SevenNet-0 (machine-learned potential) gives a substitutional palladium impurity at the bismuth site (Pd(Bi)) in Bi₂O₂Te (space group I4/mmm) (1 out of 10) a ΔE_sub of 0.63 eV.
r2SCAN gives Sr substituting for Ca in Ca2PdAl3 (space group P63/mmc) (1 in 12) a ΔE_sub of 0.52 eV.
WC predicts that a substitutional arsenic impurity at the tin site (As(Sn)) in Cu₄SnSb (space group F4̄3m) (1 out of 4) (remark: doubtful: it includes the strain energy of another functional's geometry) has a ΔE_sub of 0.43 eV.
r2SCAN predicts that a substitutional silver impurity at the titanium site (Ag(Ti)) in cubic Laves phase TiCr₂ (1 out of 8) has a ΔE_sub of 2.45 eV.
HSE06 predicts that a substitutional indium impurity at the magnesium site (In(Mg)) in ordered Mg₀.₅Hg₀.₅O (space group R3̄m) (1 out of 13) (remark: doubtful) has a ΔE_sub of 3.02 eV.
SevenNet-l3i5 (machine-learned potential) predicts that N substituting for Ge (site 1 of 6) in SnGe3Si (space group Cm) (1 in 18) has a ΔE_sub of 0.77 eV.
PET-OMat-S (machine-learned potential) gives Pb substituting for Ta (11-fold site) in Ta5Si3 (space group Fmmm) (1 in 20) a ΔE_sub of 4.29 eV.
TM predicts that a substitutional gold impurity at the magnesium site (Au(Mg)) (site 5 of 5) in Mg₅In (space group C2) (1 out of 50) (remark: doubtful: it includes the strain energy of another functional's geometry) has a ΔE_sub of -0.71 eV.
PET-MAD-S 1.6 (machine-learned potential) predicts that a substitutional tin impurity at the aluminum site (Sn(Al)) in Y₃Ni₆Al₂ (space group Im3̄m) (1 out of 8) has a ΔE_sub of 0.47 eV.
SCAN+rVV10 predicts that a substitutional cadmium impurity at the thallium site (Cd(Tl)) in Fr₂AgTlI₆ (space group Fm3̄m) (1 out of 4) (remark: doubtful: it includes the strain energy of another functional's geometry) has a ΔE_sub of -0.27 eV.
PBEsol predicts that Ni substituting for Nb in Sr2AlNbO6 (space group Fm-3m) (1 in 4) has a ΔE_sub of 9.42 eV.
PBEsol gives Sn substituting for In in Pt7In (space group Fm-3m) (1 in 4) (remark: doubtful) a ΔE_sub of 0.00 eV.
r2SCAN predicts that Ag substituting for Au (next to 12 Pd) in Pd8Au3 (space group C2/m) (1 in 9) has a ΔE_sub of 0.11 eV.
PBEsol predicts that a substitutional chlorine impurity at the sulfur site (Cl(S)) (site 5 of 5) in Pb₂Sn₂HgS₅ (space group Cm) (1 out of 15) has a ΔE_sub of -0.23 eV.
HSE06 gives a substitutional iron impurity at the manganese site (Fe(Mn)) (next to 6 Al and 6 Mn) in γ2-Mn₅Al₈ (space group R3m) (1 out of 10) (remark: doubtful) a ΔE_sub of -0.36 eV.
HSE06 predicts that a substitutional sodium impurity at the magnesium site (Na(Mg)) (site 1 of 3) in wadsleyite (Mg₂SiO₄) (space group Imma) (1 out of 8) (remark: doubtful: it includes the strain energy of another functional's geometry) has a ΔE_sub of 5.39 eV.
MACE-MPA-0 (machine-learned potential) gives a substitutional iron impurity at the palladium site (Fe(Pd)) (site 3 of 3) in Y₃Pd₂Cu (space group P3̄m1) (1 out of 12) a ΔE_sub of 2.05 eV.
MACE-MPA-0 (machine-learned potential) gives a substitutional platinum impurity at the silver site (Pt(Ag)) (site 1 of 3) in Ag₅In₃ (space group Cmmm) (1 out of 20) a ΔE_sub of -0.53 eV.
WC gives a substitutional zirconium impurity at the thallium site (Zr(Tl)) in PbTl₂OsO₆ (space group R3̄) (1 out of 6) (remark: doubtful: it includes the strain energy of another functional's geometry) a ΔE_sub of -6.67 eV.
LDA gives a substitutional phosphorus impurity at the selenium site (P(Se)) in ZnIr₂Se₄ (space group I4₁/amd) (1 out of 16) a ΔE_sub of 0.06 eV.
r2SCAN+D3(BJ)-ATM predicts that a substitutional indium impurity at the mercury site (In(Hg)) in Cd₂HgZnS₄ (space group Pm) (1 out of 4) (remark: doubtful: it includes the strain energy of another functional's geometry) has a ΔE_sub of -0.23 eV.
r2SCAN+SOC predicts that Si substituting for Al in Y2Cu3Zn4Al (space group P-4m2) (1 in 4) (remark: doubtful: it includes the strain energy of another functional's geometry) has a ΔE_sub of -0.03 eV.
PBEsol gives Al substituting for Hg (site 1 of 3) in Hg3Zn4Te7 (space group P1) (1 in 6) (remark: doubtful) a ΔE_sub of 0.17 eV.
r2SCAN gives a substitutional cobalt impurity at the tantalum site (Co(Ta)) in GdTaO₄ (space group P2/c) (1 out of 4) (remark: doubtful: it includes the strain energy of another functional's geometry) a ΔE_sub of 9.60 eV.
optB88-vdW predicts that a substitutional thallium impurity at the aluminum site (Tl(Al)) in Sr₂Pd₄Zn₃Al (space group P4̄m2) (1 out of 4) (remark: doubtful: it includes the strain energy of another functional's geometry) has a ΔE_sub of 1.02 eV.
MACE-MPA-0 (machine-learned potential) predicts that Pb substituting for Bi in Ti2Bi (space group I4/mmm) (1 in 10) has a ΔE_sub of 0.32 eV.
r2SCAN+SOC predicts that a substitutional zirconium impurity at the scandium site (Zr(Sc)) in Sc₃Pt₃CuGe₂ (space group P31m) (1 out of 9) (remark: doubtful: it includes the strain energy of another functional's geometry) has a ΔE_sub of 0.28 eV.
r2SCAN gives a substitutional antimony impurity at the tin site (Sb(Sn)) in TiSnTe₄ (space group I4̄) (1 out of 5) a ΔE_sub of 0.73 eV.
r2SCAN predicts that a substitutional sodium impurity at the zinc site (Na(Zn)) in chalcopyrite-type ZnSnSb₂ (1 out of 8) has a ΔE_sub of 0.77 eV.
SevenNet-0 (machine-learned potential) predicts that Ti substituting for V (site 2 of 2) in Ta2WV3C6 (space group P-1) (1 in 6) has a ΔE_sub of -0.98 eV.
MACE-MPA-0 (machine-learned potential) gives a substitutional cadmium impurity at the gallium site (Cd(Ga)) in La₅Ga₂ (space group C2/c) (1 out of 8) a ΔE_sub of 0.51 eV.
SG4 predicts that Ag substituting for Zn in Sc2Cu2Zn (space group P4/mbm) (1 in 6) (remark: doubtful: it includes the strain energy of another functional's geometry) has a ΔE_sub of 0.06 eV.